We ran RPBE on ruthenium incorporated on nickel sites at the Σ9 symmetric tilt GB (plane (221), rotation axis [1-10]) in CsCl-type NiAl (number of solute atoms per unit GB area = 1.35 nm⁻²) (remark: not checked against measurements; a lower structure may exist; the solute's site lies off the boundary plane) and found that its segregation energy from the same sort of site in bulk NiAl (negative if bound) (most stable site) is 0.07 eV.
We ran CCSD(T)//ωB97X-D3(BJ) on the gas-phase reaction TiCl₂F₂ + HF → TiClF₃ + HCl (remark: the same calculation in ωB97M-V missed its lab check on transition metals' reaction enthalpies) and found that its reaction enthalpy at 298 K is -21.0 kJ/mol.
When the gas-phase addition of H₂S to RuO₄ to form RuO₃(OH)(SH) is calculated with r²SCAN-D4//ωB97X-D3(BJ) (remark: not checked against measurements; a species has a lower, rearranged form; a ground state's spin is unsure), the reaction enthalpy at 298 K is 48.4 kJ/mol.
When a C atom (in a molecule with no bond to the surface; bonded to 3 H and C; one of 6 alike) of intact adsorbed Mo(NtBu)2(NMe2)2 on hydroxylated α-cristobalite SiO₂(101) (single silanols, 4.9 OH/nm²) (surface concentration Γ = 0.61 nm⁻²) is calculated with HSE06 ΔSCF on r²SCAN+rVV10 geometries (remark: its lab check passed, but had no case like this), the core-level C 1s binding energy (from the vacuum level of the adsorbate-free surface, calibrated to one measured line) is 290.51 eV.
When Ca diffusion via vacancies in cubic metallic silver (Ag) in Fm-3m, No. 225 (occupying the Ag lattice site, associated with a missing Ag atom) is calculated with RPBE on r²SCAN geometries (remark: not checked against measurements), the migration barrier (in all three dimensions) is 0.48 eV, the top of the highest hop in which the guest moves (above the lowest guest-vacancy pair) is 0.19 eV and the solute-vacancy binding energy (positive if they attract) is 0.15 eV.
We ran rev-vdW-DF2 on the reaction Ru(chd)(CO)3* → Ru(cyclo[CH2CHCHCHCHCH])(CO)3* + H* on Ru(10-15) precovered with 1.2 chd per nm² (1.69 nm² cell, chd: 1,3-cyclohexadiene) (remark: this method missed its lab check on clean surfaces' barriers; no saddle, as the path falls straight to the products) and found that its energy of the proposed path's top relative to the gas-phase reactant is -3.70 eV.
When the reactant complex of the gas-phase ligand exchange WH3Cl2 + AlH3 → WH4Cl + AlH2Cl (doublet) is calculated with PBE0-D3(BJ)//ωB97X-D3(BJ) (remark: not checked against measurements; strong spin-orbit coupling is left out), the enthalpy at 298 K relative to the separated reactants is -149.8 kJ/mol.
We ran transition-state theory on r²SCAN+rVV10 on the ligand transfer O* + COF2 → O-COF* + F*, which hands F to a top Zr atom (originally bonded to 6 O) on bare m-ZrO₂(-111) surface (surface area of 1.33 nm² per cell) (remark: not checked against measurements; a higher saddle may lie on the way; a lower path may exist; the ligand ends on another atom; the saddle covers only a later part of the step) and found that its log10 of the rate constant of crossing the barrier in s⁻¹ (from the adsorbed state, 150 °C) is 10.7, its log10 of the rate constant of crossing the barrier in s⁻¹ (from the adsorbed state, 250 °C) is 11.0 and its log10 of the rate constant of crossing the barrier in s⁻¹ (from the adsorbed state, 350 °C) is 11.2.
When the etch step (*Ge)2(*GeH)GeCl + H2O(g) → (*Ge)2GeCl(OH) + *GeH2 (H2O breaking the Ge-Ge dimer bond) on (2×1)-reconstructed Ge(100) surface with each dimer atom capped by a single H (simulation cell of 1.28 nm²) is calculated with HSE06-D3(BJ)//r²SCAN+rVV10 with a ωB97M-V cluster correction (remark: not checked against measurements), the adsorption energy before reaction (negative if bound) is -0.27 eV and the reaction energy (from the separated reactants to the product) is -0.13 eV.
We ran RPBE//rev-vdW-DF2 on the reaction SiCl3CH3* → SiCl2CH3* + Cl* on Co(0001) (remark: further bonds break past the saddle) and found that its energy of the transition state relative to the gas-phase reactant is 1.38 eV.
We ran dielectric-dependent r²SCAN hybrid on r²SCAN geometries on interstitial F at the perfect screw dislocation in GaAs in F-43m (Burgers vector 1/2⟨110⟩, line along ⟨110⟩, core structure: glide set, reconstructed with a double period, one defect per 16.0 Å of line) (remark: the same calculation in r2SCAN missed its lab check in Si) and found that its binding energy to the dislocation (positive if they attract, Fermi level at mid-gap, charge +1 at the core and -1 in the bulk) is 1.91 eV.
We ran r²SCAN+rVV10 on a supported Sn_4 cluster on bare ZrN(100) (most stable horizontal arrangement) and found that its shortest Sn-Sn distance within the cluster is 3.22 Å, its shortest distance to a surface N atom is 2.24 Å, its net Bader charge on the cluster is -0.92 e, its net Hirshfeld spin moment on the cluster is 0.0 μB and its adhesion energy against the free cluster frozen in this shape (positive if bound) is 10.03 eV.
When a single substitutional Rh impurity in the surface plane of Pt(111) is calculated with rev-vdW-DF2, the height of Rh above the clean surface's top atoms is -0.09 Å, the displacement of Rh from the lattice site is 0.09 Å, the distance from Rh to the nearest Pt is 2.74 Å, the Bader charge of Rh is 0.21 e and the largest displacement of a host atom is 0.02 Å.
When gaseous HfCp2(NH2)2 (name: diamidobis(cyclopentadienyl)hafnium) is calculated with binary-encounter-Bethe (BEB) theory on G0W0 levels//ωB97X-D3(BJ) (remark: not checked against measurements), the total electron-impact ionization cross section at 8 eV is 0.0740 Å², the total electron-impact ionization cross section at 10 eV is 1.34 Å², the total electron-impact ionization cross section at 12 eV is 3.50 Å², the total electron-impact ionization cross section at 15 eV is 7.66 Å², the total electron-impact ionization cross section at 20 eV is 15.3 Å² and the total electron-impact ionization cross section at 30 eV is 25.9 Å².
When the Ca_Ga-Zn_Ga complex in alpha-gallium mononitride (-1 charge state, S = 1/2, symmetry close to Cs) is calculated with r²SCAN on HSE06 geometries, the net spin on all the Ca atoms is 0.04 electrons, the net spin on all the Ga atoms is -0.02 electrons, the net spin on all the N atoms is 0.96 electrons and the net spin on all the Zn atoms is 0.02 electrons.
We ran r²SCAN+rVV10 on a C atom (bonded to F and 2 C; one of 2 alike) of intact adsorbed hexafluorobutadiene on bare Al(111) (coverage 0.91 per nm²) (remark: at best metastable, as a reacted form is lower) and found that its bond length C-F is 1.34 Å, its shortest bond length C-C is 1.34 Å, its longest bond length C-C is 1.50 Å and its height above the adsorbate-free surface's top heavy atom is 3.0 Å.
We ran r²SCAN+rVV10 on the band of the symmetric Ir-O stretch of O bonded to C and Ir (mixed with the C-C stretch of CH3 bonded to C; one mode per cell) at the reacting site after the step Si-H* + Ir(acac)3 → Si-Ir(acac)2* + Hacac on (2×1)-reconstructed Si(100) surface with each dimer atom capped by a single H (in-plane cell area of 1.2 nm²) (remark: the product may have lower forms) and found that its harmonic wavenumber is 483 cm-1 and its harmonic wavenumber with D in place of H is 460 cm-1.
When Ge-doped cubic BN (F-43m) with 6.25% of the B sites substituted (5.3×10²¹ cm⁻³) (without spin-orbit coupling, periodic arrangement of neutral dopant atoms, undoped bulk r2SCAN cell dimensions) is calculated with TASK on r²SCAN geometries (remark: not checked against measurements), the shift of the valence band edge on doping (aligned at the host's cores) is -0.134 eV, the spectral weight kept by the valence band edge is 96 %, the share of the valence band edge on Ge is 1.8 %, the shift of the conduction band edge on doping (aligned at the host's cores) is -0.499 eV, the spectral weight kept by the conduction band edge is 97 % and the share of the conduction band edge on Ge is 16 %.
We ran PBEsol on r²SCAN geometries on amorphous Si₄O₅N₂ with one added Co atom (charge q = +2, EF − E_VBM = Eg/2, mean of the per-cell minimum-energy sites) (remark: not checked against measurements; a learned potential made the glass) and found that its solution energy (against bulk Co) is 4.28 eV and its solution energy (against a free Co atom) is -1.54 eV.
We ran HSE on V_OH defect (one H inside an O vacancy) in amorphous SnO₂ (averaged over sites) (remark: a learned potential made the glass; not checked against measurements; leaves out levels buried in the valence band, so may be too shallow; some of its traps are shallow in r2SCAN, and may ionise in a larger cell) and found that its filled Kohn-Sham defect level relative to the conduction band minimum (charge -1) is -0.64 eV.
We ran B3LYP-D4/C-PCM on the first transition state in the aqueous oxidation of the Si-Si bond of SiH2-Si on an edge of a ten-atom cage cut from silicon and capped with H, as on a (100) face (a cluster model of silicon) by peracetic acid with HF (3 further explicit waters, etchant at 1 mol/L, its parts already together, multistep oxidation; at this point: Si-O forms) and found that its Si-Si distance (bond to the leaving group) is 2.347 Å, its magnitude of the imaginary frequency is 84 cm-1, its Si-O distance (forming bond) is 2.432 Å and its angle between the forming bond and the bond to the leaving group is 78 degrees.
When the band of the N-H stretch of hydrogen-bonded NH2 bonded to Si (the higher in wavenumber of 2 such; one mode per cell) at the reacting site before the step N-H* + N-Hf(NH2)3* → (N)2Hf(NH2)2* + NH3 (earlier: HfCl4 binds at N-H and loses Cl as HCl, then NH3 replaces the grafted group's Cl with NH2, releasing HCl (three times)) on β-Si₃N₄(0001) surface terminated with 6.0 NH₂ and 6.0 NH per nm² (in-plane cell area of 1.5 nm²) is calculated with GGA-PBEsol (remark: not checked against measurements; rough, from few k-points), the infrared intensity (per cell, summed over both in-plane directions) is 1100 km/mol.
When polar orthorhombic (Pca21) HfO₂ with Y on 3.12% of the cation sites and H on 1.56% of the anion sites (fully relaxed, single Hf₃₁YO₆₃H SQS) is calculated with r²SCAN+rVV10 (remark: not checked against measurements), the Hill bulk modulus is 226 GPa and the Hill shear modulus is 118 GPa.
We ran r²SCAN on P on Ge's site next to interstitial O in zinc-blende SiGe in F-43m (an ordered alloy, charge +1, Cs symmetry, local vibrational mode: the 6th highest of 7, in a phonon gap) (remark: its lab check passed, but had no case like this) and found that its harmonic wavenumber is 266 cm-1.
We ran HSE on B on Sb's site in Al2SbAs in P-4m2 (an ordered alloy) and found that its distance from the B atom to its nearest neighbour, Al (charge 0) is 2.14 Å, its displacement of the B atom from the lattice site (charge 0) is 0.14 Å, its distance from the B atom to its nearest neighbour, Al (charge -1) is 2.13 Å, its displacement of the B atom from the lattice site (charge -1) is 0.09 Å, its distance from the B atom to its nearest neighbour, Al (charge -2) is 2.09 Å and its displacement of the B atom from the lattice site (charge -2) is 0.00 Å.
We ran LAK on r²SCAN geometries on ZnO (space group P63mc) doped with 2.6×10²¹ cm⁻³ I (6.25% of the O sublattice) (without spin-orbit coupling, periodic arrangement of neutral dopant atoms, undoped bulk r2SCAN cell dimensions) (remark: not checked against measurements; the structure may be peculiar to so small a cell) and found that its number of free electrons per dopant is 1.
We ran r²SCAN ΔSCF on r²SCAN+rVV10 geometries on a Ta atom (in C8H24N4Ta; bonded to 4 N, and to 2 Ni of the surface) of reacted Ta(NMe2)5 (split into C8H24N4Ta (on Ni and Si) and C2H6N (on Ni and Si)) on bare (010) surface of NiSi (space group Pnma, b < a and b < c) (surface concentration Γ = 0.44 nm⁻²) (remark: its lab check passed, but had no case like this; the thin slab distorts; the surface is metastable, as it has a lower form; its calibration, in a metal, may not carry over; other products may be lower; less sure for a transition metal in a compound) and found that its core-level Ta 4f7/2 binding energy (from the Fermi level, calibrated to one measured line) is 24.29 eV.
We ran rev-vdW-DF2 on SiH₃CH₃* → SiH₂CH₃* + H* on Co/Si-terminated CoSi(100) with 3.4 preadsorbed CH₂CHCH₂ per nm² (in-plane cell area 1.17 nm²) (remark: not checked against measurements; the layer rearranges into a higher form than its reference, and a lower one may exist) and found that its reaction energy (each species adsorbed separately) is -0.02 eV.
We ran r²SCAN+rVV10//rev-vdW-DF2 on the reaction Ir(acac)(CO)2* + O* → Ir(acac)(CO)* + CO2* on Ir(111) precovered with 7.4 O per nm² (1.61 nm² cell, acac: acetylacetonate) (remark: the same calculation in rev-vdW-DF2 missed its lab check on clean surfaces' barriers; the clean surface's value is doubtful; the barrier may be too low, as DFT didn't follow the whole path; the clean surface's cell may differ in width) and found that its energy of the transition state less that on the clean surface, both relative to the gas is 2.10 eV.
We ran rev-vdW-DF2 on the reaction Cu(dmap)2* → Cu(CH3N(CH3)CH2C(CH3)O)(dmap)* + H* on Al-terminated θ-CuAl2(001) (dmap: 1-dimethylamino-2-propoxide) (remark: this method puts whole depositions too far uphill; a bond is so stretched that an adsorbate may be little more than its pieces) and found that its reaction energy (each species adsorbed separately) is 0.27 eV.
When Niᵢ migration in orthorhombic rhodium monosilicide (RhSi) in Pnma, No. 62 (lattice constants ordered as b < a < c) is calculated with RPBE on r²SCAN geometries (remark: not checked against measurements), the migration barrier (along [010]) is 1.51 eV, the migration barrier (in all three dimensions) is 2.34 eV and the solution energy at the highest saddle (against bulk Ni) is 2.74 eV.
We ran HSE06 ΔSCF on r²SCAN+rVV10 geometries on a surface O atom (bonded to Ga, and to Ta of the adsorbate; accepting an H bond from O; 0.4 Å below the adsorbate-free surface's top heavy atom) beside the adsorbed product of the step O-H* + Ta(NMe2)5 → O-Ta(NMe2)4* + HNMe2 on hydroxylated (010) face of beta-Ga₂O₃ bearing 5.8 terminal and 5.8 bridging OH groups per square nanometer (surface concentration Γ = 0.73 nm⁻²) (remark: its lab check passed, but had no case like this; the product may have lower forms) and found that its core-level O 1s binding energy (from the vacuum level of the adsorbate-free surface, calibrated to one measured line) is 534.71 eV and its core-level O 1s binding-energy shift (relative to the substrate's own line) is -1.04 eV.